{"compound": "chlorine-covered silicon (001)-2×1 surface containing rebonded SB steps", "system": "reaction SiH2(g) + Cl* → SiH2Cl* (insertion in a surface bond) at a surface Si atom that is rebonded to a step, 4.73 nm² cell", "method": "r2SCAN+rVV10", "remark": "not checked against measurements; a structure isn't fully relaxed", "E_ads of the unreacted molecule (negative = bound) [eV]": -1.84, "energy of the product at the best site found, relative to the separated reactants [eV]": -3.06}
{"compound": "α-quartz SiO2(0001) with 9.7 geminal silanols per nm²", "system": "etch step (*O)2Si(OH)2 + HCOOH(g) → (*O)Si(OCHO)(OH)2 + *OH (HCOOH breaking the Si-O back bond), 1.44 nm² cell", "method": "HSE06-D3(BJ)//r2SCAN+rVV10 with a CCSD(T) cluster correction", "remark": "not checked against measurements", "adsorption energy ΔE_ads of the unreacted species (more negative = more strongly bound) [eV]": -0.58, "ΔE_rxn from isolated reactants to product [eV]": 1.21}